Computed values

ordered NaHf$_{0.75}$Ti$_{2.25}$N$_{4}$ in Pm, monoclinic / DFT (r2SCAN) / bulk modulus K: 176 GPa
Ag$_{2}$BeSe$_{4}$Si in I$\bar{4}$, (101) slab / DFT (r2SCAN) / surface energy per unit area: 0.36 J/m^2
Ba3Ti2O5Br2 in I4/mmm / r²SCAN+rVV10 (remark: the magnetic order is undecided) / maximum local magnetic moment: 0.55 Bohr magnetons / saturation magnetic polarisation J$_{s}$: 0.00 T / abs(P(E$_{F}$)): 0.00 % / energy by which FM order is favored over the best competing order: -4 meV per magnetic atom
Zn$_{2}$LiPSe in R3m, rhombohedral / r²SCAN+rVV10 / bulk modulus K: 67 GPa
LuTa3O9 in P21/m / DFT (r2SCAN) / average volume per atom: 12.1 Å3/atom
BiNaKRbTe$_{3}$ (100) surface in P2$_{1}$3, cubic / r²SCAN+rVV10 / IP: 4.64 eV
Pt$_{7}$Ni$_{3}$B in P3m1, trigonal / DFT (r2SCAN) / average volume per atom: 13.6 Å3/atom
Bi$_{3}$La$_{2}$Ba$_{3}$ (0001) surface in P6$_{3}$/mcm, hexagonal / r²SCAN+rVV10 / surface energy per unit area: 0.64 J/m^2
W$_{2}$Ta$_{2}$RbN$_{5}$ in P-6m2, hexagonal / DFT (r2SCAN) / theoretical density: 12.73 g/cm3 / E$_{coh}$: 6.46 eV/atom / electronic DOS g(E$_{F}$): 0.058 per eV per atom
Cu$_{4}$Dy$_{4}$K$_{2}$S$_{9}$ in C2/m, monoclinic / DFT (r2SCAN) (remark: 4f moments left out) / total magnetic moment per atom: 0.00 μ_B/atom
Pt$_{4}$Fe$_{2}$Cr (001) surface in C2/m, monoclinic, slab: large / DFT (r2SCAN) / E$_{ad}$ of H using r²SCAN: -0.46 eV / E$_{ad}$ of O using r²SCAN: 0.84 eV / E$_{ads}$(H) − E$_{ads}$(O) (r2SCAN): -1.30 eV
TiTaFeCoAs2 in P21/m, (111) surface / DFT (r2SCAN) / surface energy per unit area: 1.61 J/m^2
Be$_{2}$Tm$_{2}$O$_{5}$ in P-1, triclinic / hybrid DFT (HSE06) (remark: 4f levels left out) / calculated minimum vertical gap between the valence and conduction bands: 5.87 eV / bandgap calculated with spin–orbit coupling (SOC): 5.68 eV
Al$_{2}$InScO$_{6}$ in R3, rhombohedral / DD-RSH-CAM with spin-orbit coupling / calculated bandgap energy: 6.51 eV
Hg$_{3}$Nb$_{3}$Ta$_{6}$N$_{4}$ in P-31m, trigonal / DFT-PBEsol / calculated bandgap energy: 0.00 eV
ZnIrSc in Cmcm, orthorhombic / DFT (r2SCAN) / calculated bandgap energy: 0.00 eV